We ran HSE03 on the (1 0 0) intermetallic Pd4Au5 surface in I4/mmm (t_film = 17.0 Å) (remark: doubtful: it includes the strain energy of another functional's geometry) and found that its specific surface energy is 1.37 J/m2. When the (1 0 0) intermetallic TiIn3 surface in I4/mmm (t_film = 4.2 Å) is calculated with r2SCAN+SOC, the specific surface energy is 1.04 J/m2. We ran HSEsol on the (1 1 0) intermetallic Rh4NiIn5 surface in P4/mmm (t_film = 8.8 Å) (remark: doubtful: it includes the strain energy of another functional's geometry) and found that its specific surface energy is 1.47 J/m2. We ran LDA on a (1 0 0)-oriented surface of strontium bismuth oxide Sr4Bi2O in I4mm (t_film = 7.5 Å) (remark: doubtful: it includes the strain energy of another functional's geometry) and found that its specific surface energy is 0.92 J/m2. We ran HSE06 on the (100) surface of FePtPdNi in I-4m2 (7.6 Å film) (remark: doubtful: it includes the strain energy of another functional's geometry) and found that its specific surface energy is 1.74 J/m2. When the (1 0 0) NaLiSeO4 surface in I-4 (t_film = 13.2 Å) is calculated with HSE06, the specific surface energy is 0.31 J/m2. We ran vdW-DF2 on the (11-20) intermetallic PdNi3 surface in R-3m (t_film = 5.1 Å) (remark: doubtful: it includes the strain energy of another functional's geometry) and found that its specific surface energy is 1.29 J/m2. When the (1 1 0) Sc8C2O surface in C2/m (t_film = 11.2 Å) is calculated with HSE06 (remark: doubtful: it includes the strain energy of another functional's geometry), the specific surface energy is 1.42 J/m2. We ran SevenNet-l3i5 (machine-learned potential) on a (11-20)-oriented surface of calcium ruthenium trioxide (CaRuO3) in R-3c (t_film = 5.5 Å) and found that its specific surface energy is 0.90 J/m2. We ran PET-MAD-S 1.6 (machine-learned potential) on the (10-10) intermetallic La4AgZn2Al surface in R-3m (t_film = 7.6 Å) and found that its specific surface energy is 0.93 J/m2. We ran PET-OMat-S (machine-learned potential) on the (11-20) surface of InAlSe2 in R3m (5.6 Å film) and found that its specific surface energy is 0.22 J/m2. We ran PBEsol+SOC on the (1 1 0) intermetallic MnFe2Ga surface in Fm-3m (t_film = 4.0 Å) (remark: not the ground state) and found that its specific surface energy is 2.46 J/m2. We ran r2SCAN+D3(BJ) on a (0 1 0)-oriented surface of copper platinum antimonide CuPtSb in Cmce (t_film = 12.0 Å) (remark: doubtful: it includes the strain energy of another functional's geometry) and found that its specific surface energy is 1.29 J/m2. When the (11-20) surface of Ga2Al2NP3 in P3m1 (7.3 Å film) is calculated with PBEsol, the specific surface energy is 0.51 J/m2. We ran HSE06 on the (3 1 1) fcc silver surface (t_film = 12.2 Å) (remark: doubtful: it includes the strain energy of another functional's geometry) and found that its specific surface energy is 0.87 J/m2. As measured, Ag (Fm-3m) has a mean surface energy of 1.14 J/m² (crystal-vapor). When the (1 0 0) intermetallic Mg6AuGa surface in I4/mmm (t_film = 12.3 Å) is calculated with HSE06 (remark: doubtful: it includes the strain energy of another functional's geometry), the specific surface energy is 0.62 J/m2. We ran r2SCAN+D3(BJ) on the (10-10) intermetallic CaAg2Ga surface in R-3m (t_film = 6.5 Å) and found that its specific surface energy is 1.05 J/m2. When the (10-10) intermetallic Mg3RhCu2In3 surface in P-62m (t_film = 13.1 Å) is calculated with BLYP (remark: doubtful: it includes the strain energy of another functional's geometry), the specific surface energy is 0.57 J/m2. We ran HSE06 on the (1 0 0) intermetallic AuCu3 surface in I4/mmm (t_film = 3.7 Å) (remark: doubtful: it includes the strain energy of another functional's geometry) and found that its specific surface energy is 1.30 J/m2. We ran EAM (force field) on the (10-10) intermetallic TaWCo4 surface in P6_3mc (t_film = 8.1 Å) and found that its specific surface energy is 2.47 J/m2. We ran PET-OMat-S (machine-learned potential) on the (1 0 1) intermetallic ScNi2Cu4 surface in I4/mmm (t_film = 11.2 Å) and found that its specific surface energy is 1.75 J/m2. We ran PET-OMat-S+D3(BJ) (machine-learned potential) on the (100) surface of Cs2TiClBr5 in I4mm (3.7 Å film) and found that its specific surface energy is 0.18 J/m2. When the (1 0 0) intermetallic RuIn3 surface in Pnma (t_film = 7.3 Å) is calculated with HISS (remark: doubtful: it includes the strain energy of another functional's geometry), the specific surface energy is 1.40 J/m2. We ran HSE06 on a (11-20)-oriented surface of scandium vanadium oxide ScVO3 in R-3 (t_film = 10.3 Å) (remark: doubtful: it includes the strain energy of another functional's geometry) and found that its specific surface energy is 1.67 J/m2.